Simulation summary

With r2SCAN meta-GGA, we obtain for ErGaPt<sub>2</sub>(10-13) surface (P6<sub>3</sub>/mmc, no. 194) a surface energy of 1.4 J/m².